First-principles data

DFT-PBEsol gives ordered Sn0.25Ge0.5Si0.25S2 in P-4 an energy of formation of -0.42 eV/atom.
PBEsol+SOC gives LaAg3Al2 in P6/mmm a computed band gap of 0.00 eV.
rMS-RPBEl gives Cu7Al in Fm-3m a volume of 11.9 Å³/atom.
SevenNet-0 (machine-learned potential) predicts that PtGeSi in P4/nmm has a bulk modulus of 119 GPa.
DFT-PBEsol predicts that MgGe2 in R-3m has an energy of formation of -0.07 eV/atom.
MACE-MPA-0 (machine-learned potential) predicts that CuAu2Zn in I-4m2 has a lowest optical phonon at the zone centre (negative if imaginary) of 71.45 cm⁻¹.
SevenNet-0 (machine-learned potential) gives ordered Si0.75Ge0.25O2 in Pmmm a volume of 8.5 Å³/atom.
DFT-PBEsol predicts that SrPtAs in P63/mmc has a resistivity times mean free path, ρλ (along c) of 71.90 10⁻¹⁶ Ω m².